- gaseous Bi(hmds)3, hmds: bis(trimethylsilyl)amido: PBE0-D3(BJ) interatomic distance between the central bismuth atom and the nitrogen atom of the ligand 2.183 angstrom, intrinsic atomic orbital partial charge on the central bismuth 1.23 e, q_Bader(Bi), central atom 1.61 e